crystal  case  theory  remark  Huang Rhys factor (charge +2, from the geometry of charge +1)  effective phonon energy (charge +2, along the +2/+1 configuration coordinate) [meV]  effective phonon energy (charge +1, along the +2/+1 configuration coordinate) [meV]  emission width at 0 K (hole capture at charge +1) [eV]
hexagonal gallium nitride  (As_N–F_N) defect complex, net spin moment: 0 μB for charge +2, 1 μB for charge +1, metastable defect configuration for charge +2  DD-r2SCAN  one charge is never the lowest (negative U); one vibration describes it poorly; such values missed their lab check  56  24  28  0.46